HSE06 gives Se incorporated on the As sublattice paired with O incorporated on the As sublattice in ZB GaAs (charge +1, spin 1/2, about Cs symmetry, nucleus: As with 4 Ga at 2.45 to 2.46 Å, 6.22 Å from the atom with the most spin, mean of 2 alike) (remark: this charge is never the stable one; the isotropic part lacks core polarization; in a test radical the isotropic part was over 25% off the all-electron value) a principal ⁷⁵As hyperfine value (smallest in size) of 35.8 MHz, a principal ⁷⁵As hyperfine value (middle in size) of 37.0 MHz and a principal ⁷⁵As hyperfine value (largest in size) of 55.1 MHz.